When Hf hopping between interstitial positions in zinc-blende GaP (+4 charge state) is calculated with r2SCAN, the 3D migration energy barrier Em is 2.31 eV.

We ran r2SCAN on Cl hopping between interstitial positions in rutile TiO₂ (-1 charge state) (remark: r2SCAN's barrier changed by +0.42 eV from the smaller supercell to the larger, so it may not be converged in the cell's size; In r2SCAN another form that isn't compact lies up to 0.5 eV below the one that the barrier counts from) and found that its 3D migration energy barrier Em is 1.44 eV.

We ran RPA+ on HSE06's orbitals on Mo migration by the interstitial mechanism in ZnO (wurtzite, charge +4, unpaired electrons: 2) (remark: In r2SCAN a form with the displaced host atom further from the guest, or the host further rearranged, lies up to 0.8 eV below the lowest compact form; this method missed its lab check) and found that its migration energy within the (0 0 1) plane is 1.19 eV.

We ran HSE06 on Cl hopping between interstitial positions in zinc-blende BAs (-1 charge state) and found that its 3D migration energy barrier Em is 1.72 eV.

We ran r²SCAN on a learned potential's paths on Ba diffusion via vacancies in BaPd₂InGa [No. 129] (path: the easiest) and found that its Em is 2.07 eV.

When O migration by the interstitial mechanism in GaAs (zinc-blende, charge 0) is calculated with HSE06, the energy barrier for migration in three dimensions is 1.79 eV.

We ran r2SCAN on vanadium hopping between interstitial positions in polar orthorhombic HfO₂ (+5 charge state) and found that its Em along [0 0 1] is 2.07 eV, its two-dimensional migration barrier ΔEm in the (0 1 0) plane (upper limit) is 2.58 eV and its upper-bound estimate of the three-dimensional migration energy barrier is 2.81 eV.

When S hopping between interstitial positions in fluorite-type CaF₂ (+2 charge state) is calculated with HSE06, the 3D migration energy barrier Em is 1.03 eV.